DFT results

MS1 run on ZnSiSb2 (I-42d, #122), (110) slab, 10.7 Å film (remark: doubtful: it includes the strain energy of another functional's geometry) finished: surface energy γ = 0.64 J m-2